Calculated properties

DFT-HSE06 run on α-Al2O3 [R-3c], pair made of a Cl dopant on an O site and a La dopant on an Al site (Cl_O–La_Al), charge 0, spin 1/2, about C1 symmetry, nucleus: Al with 6 O at 1.80 to 2.03 Å, 4.9 Å from the atom with the most spin (remark: this charge is never the stable one; the isotropic part lacks core polarization) finished: isotropic hyperfine parameter a for ²⁷Al = 42.1 MHz, b(²⁷Al) = (A_∥ − A_iso)/2 = 1.30 MHz
PBEsol on HSE06 geometries run on wurtzite AlN [P63mc], Li on Al's site next to a vacancy of N, charge -2, spin 1/2, about Cs symmetry, nucleus: Al with 4 N at 1.86 to 1.91 Å, 5.86 Å from the atom with the most spin, mean of 2 alike (remark: the isotropic part lacks core polarization) finished: isotropic hyperfine parameter a for ²⁷Al = 15.1 MHz, b(²⁷Al) = (A_∥ − A_iso)/2 = 1.34 MHz